DFT results

| crystal | symmetry | case | functional | remark | result |
|---|---|---|---|---|---|
| zinc-blende GaAs | F-43m | vacancy-mediated hafnium diffusion on the gallium sublattice, path: the lowest for long-range travel, charge -2 | r2SCAN meta-GGA | - | E_mig 1.93 eV |
| Ti5Si3 | P63/mcm | Si–vacancy pair on the Ti sublattice | r2SCAN meta-GGA | this method missed its lab check on diffusion in compounds; a lower path may exist; uses lower magnetic states in which it wasn't relaxed; the path runs obliquely to this direction | migration barrier along c 1.84 eV; defect formation energy plus migration barrier along the c axis, stoichiometric crystal at 300 °C 7.96 eV |
| ZrN | Fm-3m | vacancy-assisted rhodium migration, occupying the Zr lattice site, associated with a missing Zr atom | r2SCAN meta-GGA | not checked against measurements; activation energies built on it missed their lab check | migration energy for three-dimensional diffusion 2.54 eV; energy of the highest solute–vacancy exchange transition state above the lowest-energy solute–vacancy pair 2.54 eV |
| Re | P63/mmc | vacancy-assisted chromium migration, occupying the Re lattice site, associated with a missing Re atom | RPBE on r2SCAN geometries | not checked against measurements | migration energy for three-dimensional diffusion 1.40 eV; energy of the highest solute–vacancy exchange transition state above the lowest-energy solute–vacancy pair 1.00 eV; impurity–vacancy binding energy (positive if attractive) 0.09 eV |
| Ta2AlC | P63/mmc | vacancy-assisted osmium migration, occupying the Al lattice site, associated with a missing Al atom | PBEsol on r2SCAN geometries | not checked against measurements; a lower resting form in this method isn't counted; activation energies built on it missed their lab check | migration barrier within the (001) plane 1.10 eV; energy of the highest solute–vacancy exchange transition state above the lowest-energy solute–vacancy pair 1.10 eV |
| TiB2 | P6/mmm | vacancy-assisted hafnium migration, occupying the Ti lattice site, associated with a missing Ti atom | RPBE on r2SCAN geometries | not checked against measurements; activation energies built on it missed their lab check | migration barrier within the (001) plane 6.34 eV; upper bound on the barrier to 3D long-range migration, Em 10.42 eV; energy of the highest solute–vacancy exchange transition state above the lowest-energy solute–vacancy pair 6.34 eV |
| Zr | P63/mmc | vacancy-assisted germanium migration, occupying the Zr lattice site, associated with a missing Zr atom | r2SCAN meta-GGA | not checked against measurements | migration barrier within the (001) plane 1.07 eV; upper bound on the barrier to 3D long-range migration, Em 1.22 eV; energy of the highest solute–vacancy exchange transition state above the lowest-energy solute–vacancy pair 1.07 eV; impurity–vacancy binding energy (positive if attractive) 0.20 eV |
| ScAl | Pm-3m | Au migration by the vacancy mechanism, on Al's site, paired with a vacancy of Al | PBEsol on r2SCAN geometries | not checked against measurements; the whole cell distorts, so it may depend on the cell's size; an upper bound; activation energies built on it missed their lab check | migration energy for three-dimensional diffusion 2.62 eV; energy of the highest solute–vacancy exchange transition state above the lowest-energy solute–vacancy pair 1.81 eV |
| alpha-Al2O3 | - | interstitial hafnium diffusion, path: the lowest for long-range travel along one line, charge +2 | DFT (PBEsol) | not checked against measurements | E_mig 2.52 eV; volume of migration, defined as +∂Em/∂p 0.8 Å^3; slope of migration energy vs. tensile biaxial strain in the (001) plane -74 meV/%; lowest (signed) strain coefficient of the migration energy among orientations, under uniaxial tension along [100] -89 meV/%; highest change in migration barrier per unit tensile strain over all orientations, uniaxial stress along [100] 28 meV/% |
| ZrSi2 | Cmcm | vacancy-assisted indium migration, substitutional on the Si site, bound to V_Si, lattice parameters c < a < b | PBEsol on r2SCAN geometries | not checked against measurements; activation energies built on it missed their lab check | migration barrier within the (010) plane 1.00 eV; upper bound on the barrier to 3D long-range migration, Em 2.32 eV; energy of the highest solute–vacancy exchange transition state above the lowest-energy solute–vacancy pair 0.53 eV |
| diffusion of the pair of substitutional O and a vacancy on N sites along the (0001) twin boundary in WC-type TaN | - | - | r2SCAN meta-GGA | not checked against measurements | migration activation energy Ea,m parallel to [11-20] 3.79 eV; migration activation energy Ea,m parallel to [-1100] 3.79 eV; excess migration barrier over bulk for the easiest direction -0.28 eV; migration barrier in the easiest direction minus the bulk's, plus the segregation energy -2.06 eV |
| MoSi2 | I4/mmm | vacancy-assisted indium migration, occupying the Si lattice site, associated with a missing Si atom | RPBE on r2SCAN geometries | not checked against measurements; activation energies built on it missed their lab check | migration barrier within the (001) plane 0.80 eV; upper bound on the barrier to 3D long-range migration, Em 1.64 eV; energy of the highest solute–vacancy exchange transition state above the lowest-energy solute–vacancy pair 0.36 eV |